{"formula": "4H-SiC", "case": "B_{Si}–Ge_{Si} complex, 4H polytype, charge 0, spin 1/2, on the hexagonal site of Si and the hexagonal site of Si, about C1 symmetry, nucleus: Si with 4 C at 1.86 to 1.89 Å, 1.86 Å from the atom with the most spin, the lower in isotropic coupling's size of 2 such", "xc": "DD-PBE0 on HSE06 geometries", "remark": "the isotropic part lacks core polarization", "isotropic ²⁹Si hyperfine coupling a [MHz]": 22.9, "axial ²⁹Si hyperfine coupling b (A∥ = a + 2b) [MHz]": 0.45}
{"formula": "Si", "case": "Ag_{Si}–H_{i} complex, charge 0, spin 1, about C3v symmetry, nucleus: Si with 4 Si at 2.34 to 2.36 Å, 5.81 Å from the atom with the most spin, mean of 3 alike", "xc": "r2SCAN on HSE06 geometries", "remark": "not fully relaxed; the isotropic part lacks core polarization", "isotropic ²⁹Si hyperfine coupling a [MHz]": -4.19, "axial ²⁹Si hyperfine coupling b (A∥ = a + 2b) [MHz]": -0.68}